{"compound": "TiRhPtIn intermetallic", "space_group": "I-4m2, #119", "system": "(112) slab, TiRhPtIn termination above TiRhPtIn", "method": "r2SCAN", "WF [eV]": 4.39}
{"compound": "CaMg4Au", "space_group": "Pmma", "system": "(100) surface, ending in Mg over Mg and CaMgAu", "method": "r2SCAN", "WF [eV]": 3.28}